When rhombohedral Ge2 Si1 Sn2 in R3m (8 GPa) is calculated with rev-vdW-DF2, the average DOS within approximately ±0.2 eV of the Fermi level is 0.120 states/eV per atom.